Simulation summary

formula & symmetry & system & method & remark & result \\
\hline
orthorhombic Sr$_2$CaZn & Imm2 & - & DFT (r2SCAN) & - & quadrupole coupling size (Zn) 3.95 MHz; highest NQR line (Zn) 1.16 MHz \\
monoclinic Sr$_2$NbN$_3$ & C2/c & Vac$_\text{Nb}$ & r²SCAN with HSE06 band edges & further charges may be stable & transition level above valence band (0/-1) 2.17 eV; transition level below conduction band (0/-1) 1.19 eV \\
orthorhombic CaCoO(AsO$_4$) & P2$_1$2$_1$2$_1$ & - & hybrid DFT (HSE06) & - & calculated band gap 3.13 eV \\
KFeF4 & Pnma & - & r²SCAN with spin–orbit coupling & - & orbital moments (spins along a, Fe) 0.011 μB; orbital moments (spins along b, Fe) 0.013 μB \\
tetragonal Cs$_3$Ca$_2$Cl$_6$ & I4/mmm & - & hybrid DFT (HSE06) & - & calculated least direct gap 1.61 eV \\
CuAlSeS & I212121 & - & DFT (r2SCAN) & - & largest Pockels coefficient 0.44 pm/V; largest n3r 7.20 pm/V; largest n3r over the permittivity along the field 0.86 pm/V \\
Ni(100) (Fm$\bar{3}$m) on LiNbO$_3$(11$\bar{2}$0) (R3c) & - & - & r²SCAN+rVV10 & - & interface dipole -0.33 eV \\
RbLaW2O8 & C2/m & Nb on W's site, site 4h at 0 0.34 0.5, in the growth that favours it most & r²SCAN with HSE06 band edges & - & formation energy with Fermi level at valence band top (charge +2) 0.06 eV; formation energy with Fermi level at valence band top (charge 0) 1.75 eV; formation energy with Fermi level at valence band top (charge -1) 3.02 eV \\
weberite Ca$_2$Sb$_2$O$_7$ & - & Ca$_\text{i}$, in the growth that favours it most & r²SCAN with HSE06 band edges & further charges may be stable & formation energy with Fermi level at valence band top (charge +2) -2.02 eV \\
tetragonal ZrIrPdZn & I$\bar{4}$m2 & 193Ir Mössbauer spectroscopy & DFT (r2SCAN) & - & quadrupole splitting (Ir) 0.45 mm/s; field gradient Vzz (Ir) 2.89 ×10²¹ V/m²; field gradient's asymmetry (Ir) 0.00 \\
GaGeTe(0001) (R$\bar{3}$m) covered by GeSb$_2$Te$_4$(0001) (R$\bar{3}$m) & - & - & r²SCAN+rVV10 with HSE06 band edges & this method missed its lab check & valence offset (film less substrate) 0.25 eV; conduction offset (film less substrate) -0.42 eV \\
tetragonal BaPtIn$_2$Sn & I4mm & - & DFT (r2SCAN) & - & field gradient Vzz (Pt) -4.06 ×10²¹ V/m²; field gradient's asymmetry (Pt) 0.00 \\
monoclinic Pt$_2$AgZn$_6$ & C2/m & - & DFT (r2SCAN) & - & field gradient Vzz (Pt) -2.64 ×10²¹ V/m²; field gradient's asymmetry (Pt) 0.91 \\
AuScS2 & R-3m & - & DFT (r2SCAN) & - & field gradient Vzz (Au) -47.1 ×10²¹ V/m²; field gradient's asymmetry (Au) 0.00; quadrupole coupling size (Au) 623 MHz; highest NQR line (Au) 312 MHz \\
orthorhombic BaIrIn$_3$ & Pnma & - & DFT (r2SCAN) & - & quadrupole coupling size (Ir) 39.8 MHz; highest NQR line (Ir) 21.6 MHz \\
Sc2HfZr4Ti & P4/mmm & - & r²SCAN with spin–orbit coupling & - & orbital moments (spins along b, Ti) -0.022 μB; orbital moments (spins along a, Zr) -0.021 μB; orbital moments (spins along a, Ti) -0.025 μB \\
monoclinic Sr$_3$GaSb & C2/m & - & r²SCAN+rVV10 & - & plasma frequency 0.90 eV; rms Fermi velocity 2.22 ×10⁵ m/s; resistivity times mean free path 149 ×10⁻¹⁶ Ω m²; lowest plasma frequency 0.27 eV; highest plasma frequency 1.30 eV; resistivity times mean free path along best axis 88.7 ×10⁻¹⁶ Ω m² \\
Ba2Cu2O5 & Pna21 & - & r²SCAN with spin–orbit coupling & The undoped crystal's own electrons and holes change the coefficient by 10 μV/K or more up to 10¹⁹ per cm³ at 900 K, and the second set's often at heavier doping and lower temperature too. Those values, of which some even have their sign reversed, hang on the gap, and on giving electrons and holes the same relaxation time. r2SCAN usually makes a gap too narrow; The holes are so heavy that they may hop rather than move in bands, which the calculation assumes & undoped Seebeck coefficient (600 K) -570 μV/K \\
rhombohedral AuSn$_2$SeS$_3$ & R$\bar{3}$m & - & r²SCAN+rVV10 & - & field gradient Vzz (Au) 42.2 ×10²¹ V/m²; field gradient's asymmetry (Au) 0.00; quadrupole coupling size (Au) 558 MHz; highest NQR line (Au) 279 MHz \\
cubic HfOS & P2$_1$3 & O$_\text{i}$ & r²SCAN with HSE06 band edges & - & emission peak if radiative (hole capture at charge -2) 1.08 eV \\
low quartz (SiO$_2$) & - & Sn$_\text{Si}$, in the growth that favours it most & r²SCAN with HSE06 band edges & - & formation energy with Fermi level at valence band top (charge +1) 0.73 eV \\
tetragonal BaAuGaGe$_2$ & I$\bar{4}$m2 & - & DFT (r2SCAN) & - & quadrupole coupling size (Au) 93.0 MHz; highest NQR line (Au) 46.5 MHz \\
orthorhombic Ta$_6$Fe$_5$Ru & Cmmm & - & r²SCAN with spin–orbit coupling & - & magnetic anisotropy constant 0.14 MJ/m³; magnetic anisotropy energy 0.031 meV per magnetic atom \\
monoclinic CuNbO$_3$ & P2$_1$/c & Mg$_\text{Cu}$ & r²SCAN with HSE06 band edges & further charges may be stable & transition level above valence band (+1/0) 1.81 eV \\